DFT results

* FeTa3 (Fm-3m): DFT-PBE V/N 16.2 Å³/atom